Computed values

| compound | space group | theory | absorption of a small sphere in water (400 to 700 nm) [μm²/μm³] | absorption of a small sphere in water (700 to 1350 nm) [μm²/μm³] |
|---|---|---|---|---|
| monoclinic Pd2Pt3Cu | No. 15 | r²SCAN | 13 | 2.2 |
| tetragonal AgPdF4 | No. 140 | r²SCAN | 17 | 10 |
| CaRh2GaSi | I4mm | r²SCAN | 18 | 7.0 |
| hexagonal ZnTi4N2S | No. 187 | r²SCAN | 17 | 5.1 |
| tetragonal vanadium arsenide | No. 109 | r²SCAN | 12 | 3.7 |
| tetragonal Mg2Au3 | No. 139 | r²SCAN | 19 | 2.4 |
| monoclinic TiTa5C3 | No. 12 | r²SCAN | 13 | 6.6 |
| orthorhombic La2Ir2Ga | No. 71 | r²SCAN | 13 | 5.6 |
| orthorhombic Zr3SnS | No. 62 | r²SCAN | 15 | 5.0 |
| rhombohedral La3Rh2 | No. 167 | r²SCAN | 14 | 5.4 |
| tetragonal Ni3Zn2Al | No. 123 | r²SCAN | 26 | 6.1 |
| hexagonal BaPt5 | No. 191 | r²SCAN | 15 | 4.4 |